Relaxed structures from a DFT study of Mg on Ti's site next to Nb on Ti's site in SrTiO3 (I4/mcm)

They can include metastable forms, forms that only their symmetry keeps from distorting, and reference structures, such as a clean host or a free molecule. Many lattices were held, and may come from another functional. Learned potentials proposed many of the starting structures, and made any amorphous part.

A supercell with the defect (1 Mg, 1 Nb, 78 O, 26 Sr and 24 Ti atoms, charge -1), relaxed in r2SCAN:
130
Lattice="11.0356 -5.5178 0 8.2767 8.2767 3.913 -2.7588 2.759 11.7386" pbc="T T T"
Sr 11.04 -2.796 1.941
Sr 2.732 -0.016 1.934
O 11.048 0.008 1.949
Sr 5.516 2.723 1.932
O 8.255 -2.721 1.953
O 5.521 0.003 1.957
Sr 8.274 -0.029 1.956
O 2.768 2.797 1.964
O 9.55 -4.234 3.916
Ti 8.281 -2.762 3.941
O 4.258 -1.485 3.92
O 9.781 -1.484 3.898
O 7.005 -1.251 3.928
O 12.539 -1.252 3.919
Ti 5.519 -0.005 3.915
Ti 11.051 -0.018 3.914
O 15.008 1.225 3.894
O 4.012 1.261 3.895
O 9.525 1.25 3.902
O 1.274 1.504 3.934
O 6.776 1.513 3.904
O 12.283 1.511 3.896
Ti 2.75 2.728 3.911
Ti 8.308 2.721 3.922
Ti 13.752 2.799 3.901
O 4.268 3.985 3.928
O 9.798 3.988 3.921
O 15.291 4.017 3.911
O 12.556 4.247 3.928
O 7.045 4.266 3.924
Nb 5.533 5.548 3.911
Ti 10.979 5.545 3.898
O 9.577 6.725 3.9
O 6.723 7.025 3.91
O 8.288 -2.747 5.842
Sr 11.023 -2.775 5.875
Sr 2.754 -0.01 5.869
O 5.506 0.041 5.863
Sr 8.274 -0.021 5.886
O 11.044 0.028 5.856
Sr 13.765 -0.01 5.894
Sr 5.52 2.728 5.896
O 13.818 2.741 5.863
O 2.771 2.766 5.873
O 8.281 2.758 5.866
Sr 11.039 2.758 5.876
Sr 16.58 2.802 5.886
O 5.512 5.529 5.889
Sr 8.315 5.538 5.887
O 11.052 5.522 5.88
Sr 13.798 5.524 5.863
O 8.293 8.268 5.94
O 6.797 -1.455 7.784
O 9.571 -1.26 7.797
Ti 5.512 -0.01 7.832
Ti 11.026 -0.015 7.831
O 1.49 1.294 7.841
O 7.001 1.296 7.828
O 12.529 1.29 7.817
O 4.24 1.499 7.835
O 9.761 1.492 7.825
O 15.291 1.492 7.838
Ti 2.756 2.749 7.827
Ti 8.276 2.749 7.833
Ti 13.799 2.749 7.803
O 6.801 4.048 7.819
O 12.327 4.036 7.815
O 1.283 4.053 7.808
O 9.565 4.245 7.821
O 4.042 4.254 7.83
O 15.076 4.251 7.806
Ti 11.048 5.511 7.821
Ti 8.277 8.263 7.776
Ti 8.271 -2.778 7.878
Ti 5.517 5.51 7.877
O 7.001 6.791 7.86
O 9.777 6.997 7.857
O 8.272 -2.732 9.712
Sr 2.753 0 9.783
O 5.517 0.01 9.767
Sr 8.281 -0.036 9.802
O 11.056 0.021 9.766
Sr -0.026 2.747 9.794
Sr 5.511 2.74 9.793
Sr 11.03 2.744 9.775
O 2.755 2.796 9.781
O 8.281 2.783 9.777
O 13.8 2.777 9.769
Sr 2.748 5.504 9.786
O 5.519 5.51 9.791
Sr 8.293 5.515 9.785
O 11.064 5.505 9.784
Sr 13.808 5.511 9.78
Sr 5.535 8.28 9.786
O 8.288 8.292 9.806
Mg 8.287 -2.744 11.738
O 9.827 -1.441 11.737
Ti 11.02 -0.055 11.738
O 4.016 1.296 11.715
O 9.556 1.304 11.726
O 1.277 1.5 11.733
O 6.78 1.532 11.728
O 12.327 1.521 11.721
Ti 2.763 2.726 11.736
Ti 8.267 2.739 11.739
Ti 13.78 2.735 11.687
O 15.282 4.045 11.713
O 9.772 4.053 11.734
O 1.515 4.279 11.745
O 7.018 4.271 11.745
Ti 11.042 5.501 11.732
O 4.047 6.806 11.725
O 9.575 6.803 11.723
O 6.802 7.01 11.74
O 12.322 7.015 11.731
Ti 8.279 8.264 11.711
O 7.011 9.762 11.738
O 6.982 -1.191 11.752
Ti 5.556 -0.044 11.753
O 4.26 4.045 11.755
O 12.541 4.261 11.753
Ti 5.519 5.5 11.761
Sr 11.004 2.745 13.656
O 13.805 2.741 13.679
O 5.52 5.541 13.699
Sr 8.282 5.522 13.681
O 11.048 5.533 13.692
Sr 13.822 5.558 13.677
Sr 5.552 8.298 13.672
O 8.304 8.253 13.695
